With PET-MAD-S 1.6 (machine-learned potential), we obtain for Ta3Zn [Pm-3n] (on the lattice of Ta3Au) a shear modulus (Hill average) of 53.39 GPa, a Young's modulus (Hill average) of 141.0 GPa, an elastic constant C11 of 246.3 GPa, an elastic constant C12 of 72.83 GPa, an elastic constant C44 of 38.17 GPa and a Poisson's ratio (Hill average) of 0.320.